According to HSE06 hybrid DFT, Mg6MnO8 (No. 63) has an enthalpy of formation of -2.59 eV per atom.